Simulation summary

Formula; Symmetry; Method; Mean distance from the Ti site to its first shell of neighbours [Å]
monoclinic ordered TiTe₁.₂₅S₀.₇₅; Cm; r2SCAN+D3(BJ); 2.602
monoclinic PtTi₅; C2/m; GGA-PBEsol; 2.909
monoclinic CoTi₂Sb; P2₁/m; r2SCAN meta-GGA; 2.481
monoclinic IrTi₅; C2/m; r2SCAN meta-GGA; 2.936